Calculated properties

Within r2SCAN+rVV10, the etch step Cl(g) → Cl (on its neighbour Si), with the surface's Si-Si parted (the first reaction of Cl• near the Si-Si back bond of (*Si)2(*SiH)SiCl) on Si(100)-(2×1) passivated with one H per dimer atom (two per dimer) (in-plane supercell area: 1.18 nm2) (remark: the path was followed in a higher electronic state; without the halogen atom's spin-orbit coupling) is found to have a reaction ZPE change, ΔZPE_rxn (product minus separated reactants) of 0.02 eV.
Within r2SCAN+rVV10, the etch step (*N)3SiF + HF(g) + H2O(g) → (*N)2SiF2 + *NH + H2O(g) (HF breaking the Si-N back bond, with H2O as the proton's relay) on (10-10) face of beta-Si3N4 carrying 4.5 NH2 and 4.5 NH groups per square nanometer (lateral cell size: 1.32 nm²) is found to have a ΔZPE of reaction (isolated reactants to isolated products) of 0.12 eV.